First-principles data

[transition-state theory on optB88-vdW//r2SCAN+rVV10] clean TiN(100), reaction [C5H7O2]* + Hf(NMe2)4 → NMe2* + [C5H7O2]Hf(NMe2)3* (Hf(NMe2)4 = tetrakis(dimethylamido)hafnium) at a full inhibitor layer of acetylacetone (enol) (bound by Hacac → C5H7O2* + ½ H2; 3.4 per nm²), less one molecule per cell,, 1.78 nm² surface unit cell, gas-phase pressure of 10 Pa (remark: not checked against measurements; other bonds change too; with estimated vibrations): log10(k_−1/s⁻¹) for the reverse step at 250 °C = 1.6
[PBEsol on r2SCAN+rVV10 geometries] Al substituting for Zr at the 180° domain wall on (010) in ferroelectric orthorhombic (Pca2_1) ZrO2, locally Pbca wall with tetragonal-mode reversal but no polar-layer shift, moving with O going through the metal plane, one q = -1 defect per 54 Å² of wall, located at (0, 0, 0) in the non-polar parent cell (remark: not checked against measurements; uncorrected for its images' field, which can attract the wall): Eb (wall step through the defect, easier direction) = 0.504 eV, domain-wall step barrier through the defect, harder direction = 0.700 eV, Ea for domain-wall motion past the defect (overall, easy direction) = 0.839 eV, overall barrier to wall passage through the defect, higher-barrier direction = 0.857 eV
[harmonic transition-state theory on optB88-vdW//rev-vdW-DF2] the reaction CH2NCH* → CHNCH* + H* on Si-terminated tetragonal MoSi2(112) (remark: the same calculation in rev-vdW-DF2 missed its lab check on barriers; the surface itself rearranges; the barrier may be too low, as DFT didn't follow the whole path): log10 kf(200 °C) in s⁻¹ = 0.0, log10 kf(300 °C) in s⁻¹ = 2.3, log10 kf(400 °C) in s⁻¹ = 3.9, log10 of the reverse rate coefficient in s⁻¹ per surface site at 300 °C, for unit coverages of the reacting species = 4.5
[r2SCAN+rVV10] slab model of the orthorhombic Pbcn ZrO2 (101) surface (free-standing, 8 cation layers), clean slab, indexed to a 5.0 × 5.6 × 5.2 Å bulk cell (remark: not checked against measurements; the Pbcn crystal isn't quite a minimum; the film left that phase as it relaxed, and what it became depends on the search): cation layer 1 effective coordination number (layers numbered from the surface, mean of top and bottom) = 5.5, cation layer 2 effective coordination number (layers numbered from the surface, mean of top and bottom) = 6.3, cation layer 3 effective coordination number (layers numbered from the surface, mean of top and bottom) = 6.0, cation layer 4 effective coordination number (layers numbered from the surface, mean of top and bottom) = 6.1
[r2SCAN + Boltzmann transport with a constant mean free path] A15 V3Ir [Pm-3n], r2SCAN structure (remark: not checked against measurements): three-axis-averaged transverse orbital Δρ/ρ(0) at Bℓ = 100 T nm (ℓ the mean free path) = 1.4 %, three-axis-averaged transverse orbital Δρ/ρ(0) at Bℓ = 1000 T nm (ℓ the mean free path) = 42 %, ordinary (orbital) longitudinal magnetoresistance averaged over three axes at a field–mean-free-path product of 100 T nm = 0.20 %, ordinary (orbital) longitudinal magnetoresistance averaged over three axes at a field–mean-free-path product of 1000 T nm = 3.6 %
[r2SCAN+rVV10] trisilylamine adsorbed on β-Si3N4(0001) with 6.0 NH2 and 6.0 NH per nm², coverage 0.67 per nm², intact (remark: not checked against measurements): adsorption energy (negative if bound) = -0.48 eV
[r2SCAN ΔSCF on r2SCAN+rVV10 geometries] hydroxylated hexagonal La2O3(0001) with a surface OH concentration of 10.0 × 10¹⁴ cm⁻², surface O atom (bonded to H and 2 La, and to Zr of the adsorbate; donating an H bond to O; 0.1 Å above the adsorbate-free surface's top heavy atom) beside the adsorbed product of the step O-H* + ZrCp(NMe2)3 → O-Zr(C5H5)(NMe2)2* + HNMe2, adsorbate coverage of 0.83 per nm² (remark: its lab check passed, but had no case like this; one of several forms of this termination; the surface is metastable, as it has a lower form; the substrate's O line converged slowly; the product may have lower forms): O 1s initial-state shift vs. the substrate line = 1.38 eV
[LAK on r2SCAN geometries] amorphous ternary oxide containing gallium and zinc in a mole ratio of 5 to 1, O atom (bonded to 1 Ga and 2 Zn; 2.69 Å from the defect) at an O vacancy holding one H (charge -1; as H on metal; the missing O was bonded to 3 Ga; nearest metals Ga at 1.5 Å, Ga at 1.7 Å, Ga at 2.1 Å, Ga at 3.2 Å and Ga at 3.4 Å) (remark: such values missed their lab check; a learned potential made the glass; metals trap two of the electrons, and in HSE06 such forms are almost never as stable as charge +1): C_Q (e²qQ/h) of ¹⁷O = 4.45 MHz
[r2SCAN+rVV10] charge-compensated Al/Ga co-doped polar orthorhombic Hf0.5Zr0.5O2 (Pca2_1) with Al on 3.12% and Ga on 3.12% of cation sites and vacancies on 1.56% of O sites, 0 GPa, Hf15Zr15AlGaO63 quasirandom supercell, single configuration (remark: not checked against measurements): calculated bandgap (counting any defect levels) = 4.0 eV
[rev-vdW-DF2] SiCl adlayer on the Pt(111) surface, surface cell area 1.29 nm² (remark: the surface itself rearranges; at best metastable in rev-vdW-DF2): mean formation energy per adsorbate at 8.6 per nm², referenced to SiH4(g), HCl(g) and H2(g) = -2.62 eV, mean formation energy per adsorbate at 9.3 per nm², referenced to SiH4(g), HCl(g) and H2(g) = -2.45 eV
[ωB97M-V//ωB97X-D3(BJ)] electron-impact cracking of BCl(NH2) gas to BCl⁺ + NH2 + 2e⁻ (remark: not checked against measurements): thermochemical reaction threshold ΔE(0 K) = 13.92 eV
[transition-state theory on r2SCAN+rVV10] amorphous SiO2 with 4.1×10¹⁴ OH/cm², reaction [C2H3O2]* + WCl5 → Cl* + [C2H3O2]WCl4 at a full inhibitor layer of acetic acid (bound by AcOH + OH* → C2H3O2* + H2O; 3.4 per nm²), 1.45 nm² surface unit cell, gas-phase pressure of 10 Pa (remark: not checked against measurements; an unconfirmed saddle; one patch of a glass that a learned potential made; the slab has a lower form; with estimated vibrations): Ea(from adsorbed state, 400 °C) in the Arrhenius rate law = 1.82 eV, log₁₀ of the Arrhenius prefactor for the surface reaction starting from the adsorbed state, in s⁻¹, at 400 °C = 13.2, lg(k/s⁻¹) for the reaction starting from the adsorbed state, 400 °C = -0.4, log10(k_−1/s⁻¹) for the reverse step at 400 °C = 1.5, log10 of the fraction of impinging molecules that react at 400 °C = -8.5
[rev-vdW-DF2] reaction CpH* → (Cp)* + H* on Sc/Si-terminated ScSi(010) (axes c < a < b) (remark: not checked against measurements): energy change of the surface reaction, each species adsorbed on its own = -0.98 eV
[r²SCAN] added oxygen atom in amorphous WN, averaged over supercells, most stable site in each (remark: a learned potential made the glass): distance from O to the nearest host atom = 2.02 Å, coordination number of O = 3.7
[r²SCAN] amorphous Ga2O3, O atom (bonded to 3 Ga; 3.46 Å from the defect) at an O vacancy (charge 0; the missing O was bonded to 3 Ga; nearest metals Ga at 1.3 Å, Ga at 1.8 Å, Ga at 1.9 Å, Ga at 3.2 Å and Ga at 3.4 Å) (remark: not checked against measurements; a learned potential made the glass; includes a lasting rearrangement of the glass; with the core hole its sign may differ): O 1s XPS binding energy shift (initial-state approximation) referenced to the mean of all O sites in the defect-free film = 0.15 eV, initial-state ΔBE(O 1s) vs. the same atom without the defect = 0.14 eV
[LDA] wurtzite ZnO doped with 8.33% Be on the cation sites, (0001) growth plane, -3% biaxial strain, disorder represented by a single quasi-random Zn44Be4O48 supercell (remark: not checked against measurements): static dielectric constant in the c-plane, strain-clamped = 8.69, low-frequency dielectric constant for E ∥ c, clamped cell = 9.26
[ωB97M-V//ωB97X-D3(BJ)] the gas-phase dissociative electron attachment e⁻ + SiPh(OMe)3 → SiPh(OMe)2 + OCH3⁻ (remark: not checked against measurements): thermochemical reaction threshold ΔE(0 K) = 3.83 eV
[CCSD(T)//ωB97X-D3(BJ)] gaseous ReOCl2, name: dichlorooxorhenium (remark: not checked against measurements): vertical ionization energy = 9.12 eV, vertical electron affinity (VEA) = 1.85 eV, adiabatic EA = 2.02 eV, vertical detachment energy (VDE) of the anion = 2.10 eV
[HSE] 4H-silicon carbide, interstitial H atom adjacent to an interstitial N atom, charge-state-specific ground-state geometry (remark: not checked against measurements): transition level ε(1+/0) measured from the VBM = 0.57 eV, pressure derivative of the (+1/0) level position above the valence-band maximum = 4 meV/GPa, ∂(E_CBM − ε(+1/0))/∂P = -2 meV/GPa
[BEEF-vdW on rev-vdW-DF2 geometries] bare monoclinic WO3(001), ordered monolayer of the thiol C8H18S (R-SH → RS* + H*, R = octyl, H* on a surface anion) (remark: not checked against measurements; a small difference, which magnifies errors; at one density or more, protons moved, so the layer isn't quite the equation's product): reaction energy per additional molecule as coverage goes from 1.84 to 3.69 nm⁻² (negative if favourable) = -1.1 eV
[ωB97X-D3(BJ)] gaseous SbHF, name: fluorohydridoantimony: Sb-H internuclear distance = 1.711 Å, Sb-F internuclear distance = 1.922 Å, angle between the Sb–F and Sb–H bonds = 93 °
[transition-state theory on r2SCAN+rVV10] Si(100)-(2×1), with one H on each dimer atom, (dimethylamino)trimethylsilane adsorbed, 1.18 nm² cell (remark: not checked against measurements): lg(k_des/s⁻¹), molecular desorption, T = 150 °C = 12.8
[rev-vdW-DF2] Al(CH3)2ClI* dissociation to Al(CH3)ClI* + CH3* on Al3Ti(110)-Al (remark: further bonds break past the saddle): Al-C bond length in the transition state (breaking bond) = 3.85 Å, imaginary frequency of the transition state (magnitude, rigid slab) = 81 1/cm, net charge on the adsorbate at the saddle point (Bader partitioning) = -0.77 e, zero-point energy contribution to the forward activation barrier = -0.02 eV
[HSE] ceria (CeO2) [Fm-3m], interstitial Cl, with the pure elements as reservoirs (remark: a lower state may be missing; not checked against measurements): formation energy for EF in the middle of the band gap = 3.94 eV, most stable charge state with the Fermi level at midgap = -1 e, defect formation energy of the +3 charge state for EF at the valence band edge = 0.24 eV, defect formation energy of the +1 charge state for EF at the valence band edge = 2.47 eV, defect formation energy of the -1 charge state for EF at the valence band edge = 5.75 eV
[r²SCAN] Ni5Al3 [Cmmm], Al vacancy, Al site at Wyckoff position 2b, cell with a < b: defect relaxation volume (192-site supercell) = -7.6 Å3, minimum distance between the vacant lattice site and Ni = 2.28 Å
[optB88-vdW//rev-vdW-DF2] the reaction C2H6* → 2 CH3* on Si-terminated PtSi(011) (axes b < a < c) (remark: the same calculation in rev-vdW-DF2 missed its lab check): reaction barrier measured from the adsorbed reactant = 1.96 eV, Ea,app (from the gas-phase reactant) = 1.65 eV
[ωB97M-V//ωB97X-D3(BJ)] the gas-phase dissociation GeF3(NH2)⁺ → GeF2(NH2) + F⁺ (remark: not checked against measurements): D(0 K) = 11.96 eV
[HSE] Ga_Te in free-standing monolayer 2H-MoTe2 (remark: such sites, shapes and spins missed their lab check): separation between the Ga atom and its closest neighbour, Mo, for q = -1 = 2.53 Å, Bader partial charge on the Ga atom, cell charge -1 = 0.20 e
[PBE0-D3(BJ)] gaseous InMe2(GeH3): dipole moment = 1.36 D, HOMO level = -6.83 eV, calculated E_gap (HOMO-LUMO) = 5.33 eV, zero-point energy (ZPE) = 243.8 kJ mol⁻¹, standard molar entropy at 298 K = 434 J/(mol K), harmonic vibrational frequency of the most intense IR band = 2111 1/cm
[transition-state theory on r2SCAN+rVV10] bare Ru(0001) slab, reaction Ti(NMe2)4 → Ti(NMe2)3* + NMe2* (Ti(NMe2)4 = tetrakis(dimethylamido)titanium), 1.01 nm² surface unit cell, gas-phase pressure of 10 Pa (remark: this method missed its lab check on sticking probabilities; crowded by its periodic images; with estimated vibrations): log₁₀ of the Arrhenius prefactor for the surface reaction starting from the adsorbed state, in s⁻¹, at 250 °C = 13.1, lg(k/s⁻¹) for the reaction starting from the adsorbed state, 250 °C = 6.3
[scalar-relativistic Hartree-Fock] isolated neutral Ag–Ta atom pair, vs. Ecm, classical scattering on the repulsive part of V(r), lowest state found (remark: not checked against measurements): elastic momentum-transfer cross section Qm at 100 eV = 5.12 Å², elastic momentum-transfer cross section Qm at 300 eV = 3.34 Å², elastic momentum-transfer cross section Qm at 1000 eV = 1.98 Å², elastic momentum-transfer cross section Qm at 3000 eV = 1.12 Å²
[r²SCAN] wurtzite AlN with 16.7% Zn and 16.7% Ti on the cation sublattice, (0001) growth plane, +3% biaxial strain, disorder represented by a single quasi-random Al32Zn8Ti8N48 supercell (remark: not checked against measurements): static dielectric constant in the c-plane, strain-clamped = 10.69, low-frequency dielectric constant for E ∥ c, clamped cell = 14.07